## O-precovered Ru(0001) (0.25 ML, hcp sites, 2×2), surface Ru atom (bonded to H, O and 9 Ru; 1.2 Å below the adsorbate-free surface's top heavy atom) beside reacted PhSH (split into C6H5S (on O and Ru) and H (on Ru)), 0.99 nm⁻² coverage
PBEsol ΔSCF on r2SCAN+rVV10 geometries results
remark: its lab check passed, but had no case like this; other products may be lower
core-level Ru 3d5/2 binding energy (from the Fermi level, calibrated to one measured line): 280.09 eV
core-level Ru 3d5/2 binding-energy shift (relative to the substrate's own line): 0.10 eV